Computed values

crystal	symmetry	functional	net magnetic moment [μB per atom]
cubic Ba2AuBi	Fm-3m	r2SCAN+rVV10	0.00